crystal; case; functional; remark; result
clean Mo(110) surface; "I atom (in I3Ti; bonded to Ti, and to 3 Mo of the surface; one of 3 alike) of reacted TiI4 (split into I3Ti (on Mo) and I (on Mo)), adsorbate coverage of 0.89 per nm²"; PBEsol ΔSCF on r2SCAN+rVV10 geometries; "its lab check passed, but had no case like this; other products may be lower"; core-level I 3d5/2 binding energy (from the Fermi level, calibrated to one measured line) 620.49 eV
clean Cu(111) surface; I atom (bonded to H, and to Cu of the surface) of intact adsorbed HI, adsorbate coverage of 1.14 per nm²; PBEsol ΔSCF on r2SCAN+rVV10 geometries; "its lab check passed, but had no case like this; at best metastable, as a reacted form is lower"; core-level I 3d5/2 binding energy (from the Fermi level, calibrated to one measured line) 620.72 eV
surface-hydroxylated m-ZrO2(-111) (4.5 OH_br/nm²); "I atom (bonded to Hf, and to Zr of the surface; accepting an H bond from O; one of 2 alike) of intact adsorbed HfI4, adsorbate coverage of 0.75 per nm²"; r2SCAN ΔSCF on r2SCAN+rVV10 geometries; "its lab check passed, but had no case like this; a bond of the surface opens"; core-level I 3d5/2 binding energy (from the vacuum level of the adsorbate-free surface, calibrated to one measured line) 623.98 eV
fluorinated anatase TiO2(101), with 5.2 terminal F and 5.2 bridging F per nm²; "I atom (in H2ISi; bonded to Si) of reacted SiH2I2 (split into FH2ISi (with F from the slab, with no bond to the surface) and I (on Ti)), coverage 0.86 per nm²"; PBEsol ΔSCF on r2SCAN+rVV10 geometries; "its lab check passed, but had no case like this; other products may be lower"; core-level I 3d5/2 binding energy (from the vacuum level of the adsorbate-free surface, calibrated to one measured line) 626.10 eV
amorphous HfO2 with a surface OH density of 6.7 nm⁻²; "I atom (bonded to Si; accepting an H bond from O; one of 3 alike) of intact adsorbed SiI4, adsorbate coverage of 0.84 per nm²"; r2SCAN ΔSCF on r2SCAN+rVV10 geometries; "its lab check passed, but had no case like this; one small patch, and a learned potential made the glass; at best metastable, as a reacted form is lower"; core-level I 3d5/2 binding energy (from the vacuum level of the adsorbate-free surface, calibrated to one measured line) 623.29 eV
clean W(110) surface; I atom (bonded to C, and to 2 W of the surface) of intact adsorbed EtI, adsorbate coverage of 0.88 per nm²; PBEsol ΔSCF on r2SCAN+rVV10 geometries; "its lab check passed, but had no case like this; at best metastable, as a reacted form is lower"; core-level I 3d5/2 binding energy (from the Fermi level, calibrated to one measured line) 620.78 eV